Ru(0001) (clean surface), surface Ru atom (bonded to 9 Ru, and to N of the adsorbate; 0.1 Å above the adsorbate-free surface's top heavy atom) beside intact adsorbed N2, surface concentration Γ = 0.99 nm⁻² / r2SCAN ΔSCF on r2SCAN+rVV10 geometries / core-level Ru 3d5/2 binding energy (from the Fermi level, calibrated to one measured line): 279.88 eV / core-level Ru 3d5/2 binding-energy shift (relative to the substrate's own line): -0.11 eV / initial-state part of the Ru 3d5/2 shift (relative to the substrate's own line): -0.15 eV / final-state (screening) part of the Ru 3d5/2 shift (relative to the substrate's own line): 0.04 eV